PtTe2O6F2 [P-3] was studied in rev-vdW-DF2, where its density of states within about 0.4 eV of the Fermi energy equals 0.385 states/eV per atom. Within r²SCAN, MnSn2TaO8 [Cmmm] is found to have a density of states within about 0.4 eV of the Fermi energy of 0.119 states/eV per atom, a spin polarization around the Fermi energy of 100 % and a maximum site-projected spin moment of 3.483 Bohr magnetons. Within r²SCAN, Rh4Ni3PtGe4 [P-43m] (3 GPa) is found to have a density of states within about 0.4 eV of the Fermi energy of 0.428 states/eV per atom. V2Ta3Nb2C7 [R3m] was studied in GGA-PBEsol, where its density of states within about 0.4 eV of the Fermi energy equals 0.393 states/eV per atom. Within HISS, Fe3Pd4Si [I4/mmm] (remark: not the ground state; doubtful) is found to have a density of states within about 0.4 eV of the Fermi energy of 0.236 states/eV per atom. Within SCAN+rVV10, TaVSn2Se8 [P-1] is found to have a density of states within about 0.4 eV of the Fermi energy of 0.339 states/eV per atom, a spin polarization around the Fermi energy of 26.09 % and a maximum site-projected spin moment of 1.780 Bohr magnetons. Within GGA-PBEsol, V2CrMo3Mn6 [I4mm] is found to have a density of states within about 0.4 eV of the Fermi energy of 1.085 states/eV per atom. Within GGA-PBEsol, ReCu2Zn [P4/mmm] is found to have a density of states within about 0.4 eV of the Fermi energy of 0.458 states/eV per atom, an isotropic shear modulus μ (Hill approximation) of 58.85 GPa, an E_Hill of 160.6 GPa, a single-crystal elastic constant C11 of 335.0 GPa, a single-crystal elastic constant C12 of 140.6 GPa and a single-crystal elastic constant C13 of 159.5 GPa.